Compound	System	Functional	Remark	Result
SiO2(101) surface (α-cristobalite) bearing 4.9 OH/nm² as single silanols	reaction O-SiCl3* + H2O + H2O → O-SiCl2(OH)* + HCl + H2O (co-reactant's ligand exchange; following O-H* + SiCl4 → O-SiCl3* + HCl; the grafted Si is bonded to one O of the surface), 1.63 nm² cell	transition-state theory on ωB97M-V//r²SCAN+rVV10	r2SCAN+rVV10 missed its lab check on barriers; a higher saddle may lie on the way; the products lie above the transition state	log10 k (s⁻¹) for barrier crossing from the adsorbed state, 100 °C 4.0; log10 k (s⁻¹) for barrier crossing from the adsorbed state, 200 °C 5.6; log10 k (s⁻¹) for barrier crossing from the adsorbed state, 300 °C 6.6; log10 k (s⁻¹) for barrier crossing from the adsorbed state, 400 °C 7.3
otherwise H-covered Si0.75Ge0.25(001)-2×1, strained to the lattice of Si (−1.0%)	reaction Cl* + H* → HCl(g) (recombinative desorption) at the two atoms of one dimer (Si-Cl and Si-H), 2.36 nm² cell	transition-state theory on rev-vdW-DF2//r²SCAN+rVV10	r2SCAN+rVV10 missed its lab check on barriers; one random arrangement of the alloy; the products lie above the transition state; the saddle may be that of another motion	common logarithm of the reaction rate constant over the barrier (s⁻¹) at T = 400 °C -4.2; common logarithm of the reaction rate constant over the barrier (s⁻¹) at T = 600 °C 0.2; common logarithm of the reaction rate constant over the barrier (s⁻¹) at T = 800 °C 2.9; common logarithm of the reaction rate constant over the barrier (s⁻¹) at T = 1000 °C 4.8
bare Si(001)-2×1	reaction SiH3Cl(g) → SiH2Cl* + H* (dissociative adsorption) at facing atoms of two dimer rows (bare Si and bare Si), 2.36 nm² cell	transition-state theory on rev-vdW-DF2//r²SCAN+rVV10	r2SCAN+rVV10 missed its lab check on barriers	log10 k for the surface reaction of the adsorbed reactant (k in s⁻¹, 800 °C) 11.9; log10 k for the surface reaction of the adsorbed reactant (k in s⁻¹, 1000 °C) 12.0
Ge(100)-(2×1):H, one H per surface dimer atom	reaction Ge-H* + AlMe3 → Ge-AlMe2* + CH4 (ligand exchange on a hydrogen-ended surface), 1.28 nm² cell	transition-state theory on ωB97M-V//r²SCAN+rVV10	not checked against measurements	log10 k (s⁻¹) for barrier crossing from the adsorbed state, 300 °C 3.1; log10 k (s⁻¹) for barrier crossing from the adsorbed state, 400 °C 4.6
Si(001)-(2×1):H	reaction GeCl2(g) + H* → GeHCl2* (insertion in a surface bond) at a surface Ge atom next to Ge, 2.36 nm² cell	transition-state theory on HSE06-D3(BJ)//r²SCAN+rVV10	not checked against measurements	log10 k for the surface reaction of the adsorbed reactant (k in s⁻¹, 800 °C) 7.1; log10 k for the surface reaction of the adsorbed reactant (k in s⁻¹, 1000 °C) 8.0
bare Mo(110)	reaction OMe* → H2C=O* + H* (ligand's decomposition on a metal; following MeOH → OMe* + H), 1.12 nm² cell	transition-state theory on rev-vdW-DF2//r²SCAN+rVV10	-	common logarithm of the reaction rate constant over the barrier (s⁻¹) at T = 100 °C 3.1; common logarithm of the reaction rate constant over the barrier (s⁻¹) at T = 200 °C 5.1; common logarithm of the reaction rate constant over the barrier (s⁻¹) at T = 300 °C 6.5; common logarithm of the reaction rate constant over the barrier (s⁻¹) at T = 400 °C 7.4
AlN (10-10) surface, NH2:Al = 1:1 and H:N = 1:1 in the top layer, NH2 on Al and H on N	reaction N-AlEt2* + NH3 → N-AlEt(NH2)* + C2H6 (co-reactant's ligand exchange; following N-H* + AlEt3 → N-AlEt2* + C2H6; the grafted Al is bonded to one N and one NH2 of the surface), 0.93 nm² cell	transition-state theory on rev-vdW-DF2//r²SCAN+rVV10	r2SCAN+rVV10 missed its lab check on barriers; a higher saddle may lie on the way	log10 k (s⁻¹) for barrier crossing from the adsorbed state, 300 °C 1.1; log10 k (s⁻¹) for barrier crossing from the adsorbed state, 400 °C 2.7
H-precovered 4H-SiC(000-1) surface with bilayer steps, bare only where the reaction needs open sites	reaction SiH2Cl* + H* → SiH2* + HCl(g) (elimination from an adsorbed fragment; the group's Cl leaves with the other site's H, and its Si atom bonds to that site) at an atom of a step's edge and the lower terrace's nearest (Si-SiH2Cl and C-H), 2.62 nm² cell	transition-state theory on RPBE//r²SCAN+rVV10	not checked against measurements	common logarithm of the reaction rate constant over the barrier (s⁻¹) at T = 1100 °C 1.7; common logarithm of the reaction rate constant over the barrier (s⁻¹) at T = 1350 °C 3.5; common logarithm of the reaction rate constant over the barrier (s⁻¹) at T = 1600 °C 4.8
clean Si(001)-(2×1) with a single substitutional Sb in the top layer, at the nearest equivalent site not directly bonded to the reaction site	reaction SiH3CH3(g) → SiH2CH3* + H* (dissociative adsorption) at the two atoms of one dimer (bare Si and bare Si), 2.36 nm² cell	transition-state theory on HSE06-D3(BJ)//r²SCAN+rVV10	r2SCAN+rVV10 missed its lab check on barriers	log10 k (s⁻¹) for barrier crossing from the adsorbed state, 800 °C 10.7; log10 k (s⁻¹) for barrier crossing from the adsorbed state, 1000 °C 10.9
hydroxylated bixbyite In2O3(111), OH_br density = 3.4 nm⁻² (br = bridging)	reaction O-H* + ZnMe2 → O-ZnMe* + CH4 (first ligand exchange), 1.78 nm² cell	transition-state theory on ωB97M-V//r²SCAN+rVV10	r2SCAN+rVV10 missed its lab check on barriers	log10(k/s⁻¹) from an intermediate at 400 °C 6.2
OH-terminated amorphous InGaZnO4 (6.9 OH/nm²)	reaction O-H* + Hf(NMe2)4 → O-Hf(NMe2)3* + HNMe2 (first ligand exchange), 1.16 nm² cell	transition-state theory on r²SCAN+rVV10	this method missed its lab check on barriers; a barrierless path may exist; a higher saddle may lie on the way; a lower path may exist; a more strongly bound state lies off this path; one patch of a glass that a learned potential made	log10 k (s⁻¹) for barrier crossing from the adsorbed state, 100 °C 3.9; log10 k (s⁻¹) for barrier crossing from the adsorbed state, 200 °C 5.7; log10 k (s⁻¹) for barrier crossing from the adsorbed state, 300 °C 6.9; log10 k (s⁻¹) for barrier crossing from the adsorbed state, 400 °C 7.7
otherwise clean GaN(10-10)	reaction CH3* + H* → CH4(g) (recombinative desorption) at two bonded surface atoms (Al-CH3 and N-H), 1.32 nm² cell	transition-state theory on ωB97M-V//r²SCAN+rVV10	r2SCAN+rVV10 missed its lab check on barriers	common logarithm of the reaction rate constant over the barrier (s⁻¹) at T = 700 °C 2.5; common logarithm of the reaction rate constant over the barrier (s⁻¹) at T = 900 °C 4.3; common logarithm of the reaction rate constant over the barrier (s⁻¹) at T = 1100 °C 5.6